1. Mo3Fe3AlGe [Pm], +0.8% biaxial strain in the (010) plane: PBE distance from Fe to its farthest first-shell neighbor 2.874 Å, strain perpendicular to the (010) plane -0.541 %
2. monoclinic Fe5Co3 intermetallic [C2/m], -2.4% biaxial strain in the (001) plane: PBEsol distance from Fe to its farthest first-shell neighbor 2.449 Å, strain perpendicular to the (001) plane 2.008 %
3. orthorhombic Fe3Co7 intermetallic [Amm2], +2% biaxial strain in the (001) plane: PBEsol distance from Fe to its farthest first-shell neighbor 2.533 Å, strain perpendicular to the (001) plane -1.841 %
4. monoclinic Ru2FeNi intermetallic [C2/m], +2.4% biaxial strain in the (001) plane: PBEsol distance from Fe to its farthest first-shell neighbor 2.654 Å, strain perpendicular to the (001) plane -2.097 %